First-principles data

Calculations on a (100)-oriented thiogallate-type Al2CdSe4 surface with r2SCAN+rVV10 yield an ionization energy of 6.19 eV.